Computed values

monoclinic Y2Zr2N3 (C2/m, No. 12) was studied in OFR2, where its density of states within about 0.4 eV of the Fermi energy equals 0.380 states/eV per atom.

Within r2SCAN+rVV10, tetragonal Zr5NiZn4 (P4/mmm, No. 123) is found to have a mean atomic volume of 17.7 A^3/atom.

TiTa (Cmmm) was studied in HISS, where its density of states within about 0.2 eV of the Fermi energy equals 1.067 states/eV per atom.

As measured, Cu2CdSnS4 (I-42m) has a band gap of 1.38 eV (tetragonal). stannite Cu2CdSnS4 (I-42m, No. 121) was studied in r2SCAN+rVV10, where its calculated widest gap in the density of states around EF equals 0.386 eV and its calculated HOMO-LUMO energy gap ΔEHL equals 0.282 eV.

Within GGA-PBEsol, sigma-Ni2P2O7 (010) (P2_1/c, No. 14) (14.7 Å thick film) (remark: not the ground state) is found to have an electron affinity of 5.97 eV.

A Ta dopant on an In site in beta-InSe (P6_3/mmc, No. 194) (1 of 16 replaced) was studied in r2SCAN+rVV10, where its net magnetic moment of the simulation cell (spin only) equals 2 μ_B and its largest atomic spin magnetic moment equals 1.061 μ_B.

Within HSE06, a Bi dopant on a Ge site (site 4 of 5) in hexagonal SnGe5 (P6_3mc, No. 186) (1 of 40 replaced) is found to have a calculated HOMO-LUMO energy gap ΔEHL of 0.000 eV.

Within GGA-PBEsol, Na substituting for Al in Sr2AlNbO6 (Fm-3m) (1 in 4) is found to have a ΔE_sub of 9.00 eV.

Nb substituting for Pt in 1T-PtS2 (P-3m1) (1 in 9) was studied in rVV10 (remark: doubtful), where its net magnetic moment of the simulation cell (spin only) equals 0.000 μ_B and its largest atomic spin magnetic moment equals 0.000 μ_B.

tetragonal VMnGa (I4mm, No. 107) was studied in MACE-MPA-0 (machine-learned potential), where its stiffness matrix element C44 equals 96.14 GPa, its ν_VRH equals 0.260, its vL (polycrystal) equals 5.855 km/s, its shear sound speed (polycrystalline) equals 3.334 km/s and its ΘD (elastic) equals 469.7 K.

Within PET-OMat-S (machine-learned potential), monoclinic Hf4S (001) (P2/c, No. 13) (11.4 Å thick film) is found to have a specific surface energy of 1.73 J/m^2.

Within r2SCAN+rVV10, a Cd dopant on a Ga site (site 1 of 2) in monoclinic In3Ga2Al3As8 (Cm, No. 8) (1 of 6 replaced) (remark: doubtful: it includes the strain energy of another functional's geometry) is found to have a ΔE_sub of 1.08 eV.

tetragonal FeCoNi3 (100) (I4mm, No. 107) (3.7 Å thick film) was studied in GGA-PBEsol, where its specific surface energy equals 2.77 J/m^2.

Within TM, a neutral Cu vacancy defect in monoclinic Ni2CuAl3 (P2_1/m, No. 11) (24-atom cell, μi = μi(pure element)) (remark: doubtful: it includes the strain energy of another functional's geometry) is found to have a ΔEf of 0.55 eV.

orthorhombic CdZnO2 (Pna2_1, No. 33) was studied in HSE06, where its calculated widest gap in the density of states around EF equals 1.621 eV and its calculated HOMO-LUMO energy gap ΔEHL equals 1.621 eV.

The (010) surface of Ce2Ni2Sn (Immm) (11.5 Å film) was studied in PBEsol+SOC, where its workfunction equals 4.02 eV.